Simulation summary

compound  theory  remark  static dielectric constant
a-(SiO2)0.588(K2O)0.176(ZnO)0.235  r2SCAN  a learned potential made the glass  6.12
a-(HfO2)0.51(TiO2)0.49  r2SCAN  a learned potential made the glass  26.3